Crystal  Space group  Method  Remark  Magnetization M [μB per atom]
AlTi₃O₈  P-1  r2SCAN+U  the magnetic order is undecided  0.08
Mo₄TlB₄  Immm  r2SCAN  -  0.00
Ag₃(BF₄)Te  P-43m  r2SCAN+rVV10  -  0.00
Ni₈HfNb₁₅O₄₈  P1  r2SCAN+U  the magnetic order is undecided  0.21
HfZnAsN  P4/nmm  r2SCAN  -  0.00
KCu₃S₂  Fd-3m  r2SCAN+rVV10  -  0.00
La2Ti3O7Se2  Cmc21  HSE06  -  0.00
W₂FeB₂  Immm  r2SCAN  the magnetic order is undecided  0.31
MgZnGa2Al2Te2Se6  P3m1  r2SCAN+rVV10  -  0.00
Si19C21  C2  r2SCAN  -  0.00
NbMoPt₆  P4/mmm  r2SCAN+rVV10  the magnetic order is undecided  0.10
Y16HfN19  P4mm  r2SCAN  -  0.00
PbLa₃Sb₄Se₄S₈  P1  r2SCAN+rVV10  -  0.00
ordered inverse spinel Mg₂TiO₄  -  HSE06  -  0.00
WB2  R-3m  r2SCAN  -  0.00
Ca₂Cu₂Zn  Immm  PBEsol  -  0.00